DFT results

La2Pd4ZnAl3 in C222 by r2SCAN → lattice constant a 6.048 Å, lattice constant b 6.503 Å, lattice constant c 10.01 Å
Hf2Au3 in I4/mmm by PBEsol (remark: without LO-TO splitting) → top optical phonon 144 cm⁻¹
orthorhombic CaBiO2I(110) slab in Cmcm, #63, 15.7 Å slab by HSE12 → calculated band gap 4.31 eV
tetragonal In5P4As(100) slab in I-4, #82, 18.7 Å slab by PET-OMat-S (machine-learned potential) → surface energy 0.73 J/m²
MnNiSn4 in I422 by MACE-MPA-0 (machine-learned potential) → energy of mixing from NiSn2 and MnSn2 in the I4/mcm structure 12.44 meV/atom
tetragonal CaPd2SiP in I4mm, #107 by PBEsol → volume 16.6 Å³ per atom
cubic Ta2CrRu in Fm-3m, #225 by HSE06 → density of states within about 0.4 eV of the Fermi level 0.179 states/eV per atom
monoclinic Au2HgSiSTeSe2 in Cm, #8 by r2SCAN (remark: doubtful: it relaxed to a cell whose proportions differ from the given one's by over 8%) → mean electron mass 0.47 electron masses
tetragonal BaPtZn3(100) slab in I4mm, #107, 8.8 Å slab by LDA (remark: doubtful: it includes the strain energy of another functional's geometry) → surface energy 1.08 J/m²
tetragonal Sn2HgS3 in I4/mmm, #139, neutral mercury monovacancy (V_{Hg}), 30-atom cell, chemical potentials of the pure elements by r2SCAN+SOC (remark: doubtful: it includes the strain energy of another functional's geometry) → defect formation energy -0.32 eV
ilmenite-type lithium niobate, gadolinium incorporated on the niobium sublattice (Gd_{Nb}), 1 of 8 replaced by DSH → calculated widest gap near the Fermi level 6.533 eV, calculated gap between filled and empty levels 6.533 eV, net spin moment of the cell 7 μB, largest spin moment on one atom 6.886 μB [experiment: undoped LiNbO3 (R3c): optical gap = 3.7 eV (single crystal)]
trigonal Mg2Al2Se5 in P-3m1, #164, ultrathin sheet, 1-layer slab by mTASK → ionization potential 5.12 eV
rhombohedral SrLaAsS(11-20) slab in R3m, #160, 6.5 Å slab by HSE06 → ionization potential 3.75 eV
trigonal tantalum disilicide in P3112, #151, antimony incorporated on the tantalum sublattice (Sb_{Ta}), 1 of 9 replaced by r2SCAN → density of states within about 0.4 eV of the Fermi level 0.291 states/eV per atom
tetragonal HfCuGe2(101) slab in P4/nmm, #129, 3.5 Å slab by PET-OMat-S (machine-learned potential) → surface energy 1.34 J/m²
orthorhombic YNiCu(110) slab in Pmma, #51, 9.4 Å slab by WC → work function 2.90 eV